Computed values

Q: What does DD-PBE0 on HSE06 geometries give for a niobium dopant on a hafnium site paired with a calcium dopant on a hafnium site in monoclinic HfO<sub>2</sub> (P2<sub>1</sub>/c, No. 14) (charge -2, spin 1/2, about C1 symmetry, nucleus: Nb with 7 O at 1.95 to 2.27 Å, part of the defect and with the most spin) (remark: transition-metal guests' couplings missed their lab check; much of the isotropic part may be the PAW potential's error; the PAW potential put a test molecule's isotropic part far off; the orbital term is left out, and may be large)?
A: The A<sub>iso</sub>(⁹³Nb) is -250 MHz.